1. Au2Ca4Sr (#11), (100) surface, 7.6 Å film: DFT-PBEsol work function 3.0 eV
2. Sn2In2AuSb (#166): HSEsol density of states within about 0.2 eV of the Fermi level 0.356 states/eV per atom
3. SrAl4O7 (C2/c), Ni substituting for Al (site 1 of 2), 1 in 8: DFT-r2SCAN substitution energy 6.6 eV
4. RuScK2O6 (#225), Ba at the K position, 1 in 8: DFT-PBEsol density of states within about 0.4 eV of the Fermi level 0.437 states/eV per atom
5. BaAu2SnSe2S2 (C2): mBJ hole mass (harmonic mean over directions) 0.732 m_e
6. Pt6PdSn (P4/mmm): DFT-r2SCAN lattice constant a 3.995 Å, lattice constant c 7.875 Å
7. AlGa3Cu4Sc2 (#115): DFT-PBEsol density of states within about 0.4 eV of the Fermi level 0.523 states/eV per atom
8. Ir8Ta (#139): MS-PBEl (remark: doubtful: it includes the strain energy of another functional's geometry) formation energy -0.2 eV per atom
9. Bi4CdMg3Na2Rb2 (#42): DFT-PBEsol formation energy -0.4 eV per atom
10. Ba3FeTa2O9 (P-3m1), neutral O vacancy (next to 2 Ta), 30-atom cell: optB88-vdW density of states within about 0.4 eV of the Fermi level 0.274 states/eV per atom, spin polarisation near the Fermi level -76.03 %, net spin moment of the cell 7.091 μB, largest spin moment on one atom 3.474 μB
11. ordered ZnS0.8Te0.2 (#82): PBEsol+D3 electron effective mass 0.14 electron masses
12. AlCuNi2 (#139): DFT-PBEsol volume 11 Å³ per atom
13. W5Ta (#12), neutral W vacancy (site 3 of 3), 36-atom cell: DFT-PBEsol density of states within about 0.4 eV of the Fermi level 0.516 states/eV per atom
14. MnMgC2O6 (#148), N at the O position, 1 in 18: B3LYP calculated gap between filled and empty levels 2.433 eV, net spin moment of the cell 14 μB, largest spin moment on one atom 4.589 μB
15. Bi2SSe2 (#62), (100) surface, 11.5 Å film: TASK ionization energy 5.6 eV
16. Sc8PTe3S3 (#166): DFT-r2SCAN density of states within about 0.4 eV of the Fermi level 0.484 states/eV per atom
17. CaAu2AgAl2 (P-3m1), (11-20) surface, 8.9 Å film: DFT-HSE06 (remark: doubtful: it includes the strain energy of another functional's geometry) surface energy 1.0 J/m²
18. ZnZr2C, (001) slab, about 9 Å thick (on the ordered crystal's own axes), with Hg for the outermost Zn: DFT-PBEsol work function 4.0 eV
19. ordered Na0.75Li0.25I (#65), Cd at the Na position (site 2 of 2), 1 in 12: DFT-HSE06 lattice constant a 9.057 Å, lattice constant b 12.78 Å, lattice constant c 4.513 Å, mean distance from the doped site to its 6 nearest neighbours 3.255 Å, change in volume per atom 0.941 %
20. sodium hydrosulfide (#26): DFT-r2SCAN onset of strong absorption (10 per μm) 5.676 eV, reflectance at 589 nm 6.708 %, refractive index at 589 nm 1.699, extinction coefficient at 589 nm 0.000, refractive index at 193 nm 2.199, extinction coefficient at 193 nm 0.609
21. MgBi2O4 (C2/m), (010) surface, 5.0 Å film: PBEsol+D3(BJ) (remark: doubtful: it includes the strain energy of another functional's geometry) surface energy 1.6 J/m²
22. BeCd2HgTe4 (Pmm2), neutral Te vacancy (next to 1 Be), 32-atom cell, from the pure elements: DFT-HSE06 (remark: doubtful: it includes the strain energy of another functional's geometry) formation energy 2.1 eV
23. Ni3La2Si2 (#12), (001) surface, 5.9 Å film: DFT-PBEsol surface energy 1.6 J/m²
24. iron oxybromide (#13), neutral interstitial Br, 24-atom cell: PBEsol+DMFT largest lasting moment of a d shell in the paramagnet 4.754 μB, largest instantaneous moment of a d shell 4.777 μB